First-principles data

At the DFT-r2SCAN level, BaAu2O2 (space group I4/mmm) shows an avg. screening shift (O 1s) of 1.33 eV.

According to DFT-r2SCAN, Rb3BaBi4O12 (space group P4/mmm) (element: O) has an avg. screening shift (O 1s) of 0.51 eV.

At the DFT-r2SCAN level, (H3O)Mn7FeO16 (space group P1) (element: O) shows an avg. screening shift (O 1s) of 0.80 eV.